Computed values

Compound, System, Method, Remark, Result
reaction CoCl2* + Si* → CoCl* + SiCl* on Co/Si-terminated CoSi2(110), -, harmonic transition-state theory on RPBE//rev-vdW-DF2, "the saddle is only one stage's, and another may be higher; DFT didn't follow the whole path", "log10 k_fwd (s⁻¹ per site, unit coverages) at 200 °C 8.2; log10 k_fwd (s⁻¹ per site, unit coverages) at 300 °C 9.0; log10 k_fwd (s⁻¹ per site, unit coverages) at 400 °C 9.6; 300 °C reverse rate constant per site at unit coverages, log10(k/s⁻¹) -3.8"
reaction AlH3(N(CH3)3)* → AlH2(N(CH3)3)* + H* on Al/Cu-terminated η2-CuAl(001) (axes b < c < a), -, harmonic transition-state theory on r2SCAN+rVV10//rev-vdW-DF2, the same calculation in rev-vdW-DF2 missed its lab check on barriers, "log10 of the rate constant of the forward reaction in s⁻¹ at 200 °C 6.0; log10 of the rate constant of the forward reaction in s⁻¹ at 300 °C 7.3; log10 of the rate constant of the forward reaction in s⁻¹ at 400 °C 8.2; 300 °C reverse rate constant per site at unit coverages, log10(k/s⁻¹) 10.4; log10 of the reaction probability per incident gas molecule at 300 °C 0.0"
the reaction Ru(cyclo[CH2CHCHCHCHCH])* → Ru* + cyclo[CH2CHCHCHCHCH]* on Ru(10-15) precovered with 11.8 O per nm², 1.35 nm² cell, harmonic transition-state theory on r2SCAN+rVV10//rev-vdW-DF2, "the same calculation in rev-vdW-DF2 missed its lab check on clean surfaces' barriers; the layer rearranges into a higher form than its reference, and a lower one may exist; the barrier may be too high, as the path starts above the reactants' lowest state; the search may have missed a lower arrangement of the layer; a lower path may have been missed; only an estimate, as no saddle converged", log10 of the rate constant of the forward reaction in s⁻¹ at 200 °C -4.9; log10 of the rate constant of the forward reaction in s⁻¹ at 300 °C -1.8; log10 of the rate constant of the forward reaction in s⁻¹ at 400 °C 0.4
dissociation of adsorbed SiH2Cl2 into adsorbed SiHCl2 and adsorbed H on the Si-terminated (011) surface of MnP-type RhSi (b < a < c setting) precovered with 10.1 F per nm², 1.58 nm² cell, harmonic transition-state theory on rev-vdW-DF2, this method missed its lab check on clean surfaces' barriers; the surface itself rearranges; the layer rearranges into a lower form than its reference; the layer has a lower arrangement that the search missed; counts from the reactant's rearranged layer; may include a further rebuilding of the surface, log10 of the rate constant of the forward reaction in s⁻¹ at 200 °C 10.6; log10 of the rate constant of the forward reaction in s⁻¹ at 300 °C 10.8; log10 of the rate constant of the forward reaction in s⁻¹ at 400 °C 10.9
scission of surface-bound SiClOCH(CH3)2 into surface-bound CH3CH(CH3)O and SiCl on the Si/Ti termination of Ti5Si3(0001), -, harmonic transition-state theory on r2SCAN+rVV10//rev-vdW-DF2, "the same calculation in rev-vdW-DF2 missed its lab check on barriers; run without spin, with rev-vdW-DF2's change with spin added; the program warned about an electronic state; the barrier may be too low, as DFT didn't follow the whole path", "log10 of the rate constant of the forward reaction in s⁻¹ at 200 °C 5.9; log10 of the rate constant of the forward reaction in s⁻¹ at 300 °C 7.2; log10 of the rate constant of the forward reaction in s⁻¹ at 400 °C 8.1; 300 °C reverse rate constant per site at unit coverages, log10(k/s⁻¹) 0.7"
"bond-breaking step MoOF4* → MoOF3* + F* on fluorine-precovered molybdenum (110), 10.7 F nm⁻²", 1.12 nm² cell, harmonic transition-state theory on optB88-vdW//rev-vdW-DF2, "the same calculation in rev-vdW-DF2 missed its lab check on clean surfaces' barriers; the layer rearranges into a higher form than its reference, and a lower one may exist; an adsorbed state may be short-lived; the layer has a lower arrangement that the search missed; may be too fast, as any rise to the separated fragments isn't counted", log10 of the rate constant of the forward reaction in s⁻¹ at 200 °C 11.1; log10 of the rate constant of the forward reaction in s⁻¹ at 300 °C 11.4; log10 of the rate constant of the forward reaction in s⁻¹ at 400 °C 11.6
reaction Ir(CH2CHCH2)(CO)3* + O* → Ir(CH2CHCH2)(CO)2* + CO2* on Ir(211) precovered with 7.7 O per nm², 1.82 nm² cell, harmonic transition-state theory on r2SCAN+rVV10//rev-vdW-DF2, "the same calculation in rev-vdW-DF2 missed its lab check on clean surfaces' barriers; an adsorbed state may be short-lived; it may split as it lands; the barrier may be too high, as the path starts above the reactants' lowest state; a lower path, on which other bonds change too, may exist; may be too fast, as any rise to the separated fragments isn't counted", "log10 k_fwd (s⁻¹ per site, unit coverages) at 200 °C 2.6; log10 k_fwd (s⁻¹ per site, unit coverages) at 300 °C 4.3; log10 k_fwd (s⁻¹ per site, unit coverages) at 400 °C 5.5"
reaction Rh(EtCp)(cod)* → Rh(cyclo[C(CHCH3)CHCHCHCH])(cod)* + H* on Rh(211) precovered with 1.1 (EtCp) per nm², "1.78 nm² cell, cod: 1,5-cyclooctadiene", harmonic transition-state theory on optB88-vdW//rev-vdW-DF2, "the same calculation in rev-vdW-DF2 missed its lab check on clean surfaces' barriers; an adsorbate's ring lies on the surface, and has nearly left its metal; may be too fast, as any rise to the separated fragments isn't counted", log10 of the rate constant of the forward reaction in s⁻¹ at 200 °C 3.8; log10 of the rate constant of the forward reaction in s⁻¹ at 300 °C 5.2; log10 of the rate constant of the forward reaction in s⁻¹ at 400 °C 6.2
"Mo(NH2)I2_ads + H_ads → Mo(NH2)I_ads + HI_ads on Mo2N(001) (β phase, Mo/N-terminated)", -, harmonic transition-state theory on optB88-vdW//rev-vdW-DF2, "the same calculation in rev-vdW-DF2 missed its lab check on barriers; the program warned about an electronic state; no saddle, and the path may rise further", "log10 k_fwd (s⁻¹ per site, unit coverages) at 200 °C -6.7; log10 k_fwd (s⁻¹ per site, unit coverages) at 300 °C -3.1; log10 k_fwd (s⁻¹ per site, unit coverages) at 400 °C -0.6; 300 °C reverse rate constant per site at unit coverages, log10(k/s⁻¹) 12.1"
the reaction AlH3* + NiCl2* → AlH3Cl* + NiCl* on Al-terminated Ni2Al3(10-11), -, harmonic transition-state theory on optB88-vdW//rev-vdW-DF2, the same calculation in rev-vdW-DF2 missed its lab check on barriers, "log10 k_fwd (s⁻¹ per site, unit coverages) at 200 °C 7.3; log10 k_fwd (s⁻¹ per site, unit coverages) at 300 °C 8.3; log10 k_fwd (s⁻¹ per site, unit coverages) at 400 °C 9.0; 300 °C reverse rate constant per site at unit coverages, log10(k/s⁻¹) 8.3"
splitting of surface-bound SiH2Cl2 into adsorbed SiHCl2 and one hydrogen adatom on the silicon-terminated (111) face of NiSi2 precovered with 8.7 chlorine atoms per square nanometer, 1.15 nm² cell, harmonic transition-state theory on RPBE//rev-vdW-DF2, "the surface itself rearranges; the reactant is unbound in this method, so this means little", log10 of the rate constant of the forward reaction in s⁻¹ at 200 °C -17.9; log10 of the rate constant of the forward reaction in s⁻¹ at 300 °C -12.7; log10 of the rate constant of the forward reaction in s⁻¹ at 400 °C -9.1
reaction Al(N(CH3)2)(MeCp)* → Al(N(CH3)2)* + (MeCp)* on Al-terminated D023-ZrAl3(110), -, harmonic transition-state theory on optB88-vdW//rev-vdW-DF2, the same calculation in rev-vdW-DF2 missed its lab check on barriers, "log10 of the rate constant of the forward reaction in s⁻¹ at 200 °C 6.4; log10 of the rate constant of the forward reaction in s⁻¹ at 300 °C 7.5; log10 of the rate constant of the forward reaction in s⁻¹ at 400 °C 8.3; 300 °C reverse rate constant per site at unit coverages, log10(k/s⁻¹) 11.0"
the reaction Ti(CH3NCH2)(N(CH3)2)3* → Ti(N(CH3)2)3* + CH3NCH2* on Si/Ti-terminated C54-TiSi2(131) (axes a < b < c), -, harmonic transition-state theory on r2SCAN+rVV10//rev-vdW-DF2, the same calculation in rev-vdW-DF2 missed its lab check on barriers, "log10 of the rate constant of the forward reaction in s⁻¹ at 200 °C 9.5; log10 of the rate constant of the forward reaction in s⁻¹ at 300 °C 10.1; log10 of the rate constant of the forward reaction in s⁻¹ at 400 °C 10.5; 300 °C reverse rate constant per site at unit coverages, log10(k/s⁻¹) -2.7"
"splitting of CH3CH(CH3)NCHCHNC(CH2)CH3* into CH3CH(CH3)NCH* and CH3C(CH2)NCH* on the (010) face of NiSi terminated by nickel and silicon (b the shortest axis, c the longest)", -, harmonic transition-state theory on r2SCAN+rVV10//rev-vdW-DF2, the same calculation in rev-vdW-DF2 missed its lab check on barriers; the saddle has no imaginary mode on a rigid slab, "log10 of the rate constant of the forward reaction in s⁻¹ at 200 °C -1.5; log10 of the rate constant of the forward reaction in s⁻¹ at 300 °C 1.1; log10 of the rate constant of the forward reaction in s⁻¹ at 400 °C 2.9; 300 °C reverse rate constant per site at unit coverages, log10(k/s⁻¹) -1.9; log10 of the reaction probability per incident gas molecule at 300 °C 0.0"
reaction Al(CH3CH(CH2)CH3)(acac)* → Al(CH3CH(CH2)CH3)* + acac* on Al/Cu-terminated θ-CuAl2(101), acac: acetylacetonate, harmonic transition-state theory on optB88-vdW//rev-vdW-DF2, the same calculation in rev-vdW-DF2 missed its lab check on barriers, "log10 of the rate constant of the forward reaction in s⁻¹ at 200 °C -0.4; log10 of the rate constant of the forward reaction in s⁻¹ at 300 °C 2.2; log10 of the rate constant of the forward reaction in s⁻¹ at 400 °C 4.1; 300 °C reverse rate constant per site at unit coverages, log10(k/s⁻¹) 8.3"
SiH3CH3(ads) → CH3(ads) + SiH3(ads) on the Si-terminated (110) surface of Mo3Si at a CO precoverage of 3.0 nm⁻², 1.35 nm² cell, harmonic transition-state theory on RPBE//rev-vdW-DF2, -, "log10 of the rate constant of the forward reaction in s⁻¹ at 200 °C 2.4; log10 of the rate constant of the forward reaction in s⁻¹ at 300 °C 4.1; log10 of the rate constant of the forward reaction in s⁻¹ at 400 °C 5.4; 300 °C reverse rate constant per site at unit coverages, log10(k/s⁻¹) 5.7; log₁₀ of the reaction probability per gas-surface collision at 300 °C, without blocking by the layer -6.9"